HSE run on Y2Pt4NiGa3 intermetallic (space group C222), Si_Ga center (8-fold site), 1 in 9 (remark: doubtful: it includes the strain energy of another functional's geometry) finished: ΔE_sub = -0.1 eV
GGA-PBEsol run on Ge6Si5C (space group Pm), As_Ge center (site 2 of 6), 1 in 12 finished: ΔE_sub = 0.1 eV